First-principles data

When a Hf atom (in Cl3Hf; bonded to 3 Cl, and to 2 O of the surface) of the adsorbed product of the step O-H* + HfCl4 → O-HfCl3* + HCl on hydroxylated anatase TiO2(001), with 4.7 terminal OH per nm² (coverage 0.78 per nm²) is calculated with r2SCAN ΔSCF on r2SCAN+rVV10 geometries (remark: its lab check passed, but had no case like this; the real surface's full reconstruction is left out; its calibration, in a metal, may not carry over; the product may have lower forms; less sure for a transition metal in a compound), the Hf 4f7/2 XPS binding energy referred to the vacuum level of the surface before adsorption and calibrated to a single measured peak is 22.34 eV. When Mo(C6H6)2 adsorbed on the (110) facet of Mo3Si with Si as the terminating layer is calculated with rev-vdW-DF2 (remark: this method missed its lab check on binding energies), the adsorption free energy in the harmonic approximation at 200 °C and 10 Pa is 0.28 eV, the adsorption free energy in the harmonic approximation at 300 °C and 10 Pa is 0.52 eV and the adsorption free energy in the harmonic approximation at 400 °C and 10 Pa is 0.77 eV.